When Al₂GaInN₄ (P-42m) is calculated with GGA-PBEsol, the elastic constant C33 is 244.1 GPa, the elastic constant C44 is 132.9 GPa, the Poisson's ratio (Hill average) is 0.279, the Vickers hardness (empirical estimate) is 14.01 GPa, the longitudinal speed of sound in a polycrystal is 7.656 km/s and the transverse speed of sound in a polycrystal is 4.236 km/s. We ran PET-OMAD-S (machine-learned potential) on Hg₂Zn₂Se₃Te (Pm) (+2.4% strain applied along the [100] axis) and found that its volume is 27.1 Å³ per atom.